Ag3F8Ru (C222); DFT (r2SCAN) (remark: has imaginary modes); softest phonon mode frequency (negative if unstable) -20 cm-1